Simulation summary

Compound & Method & Remark & E − E(I$\bar{4}$3d) [meV atom⁻¹] \\
\hline
spinel Hf$_{3}$N$_{4}$ & AM05 & doubtful: it includes the strain energy of another functional's geometry & 26.37 \\